PET-MAD-S 1.6 (machine-learned potential) run on Sr2CuGa [R3m], Na substituting for Sr (site 1 of 2), 1 in 14 finished: substitution energy = 0.74 eV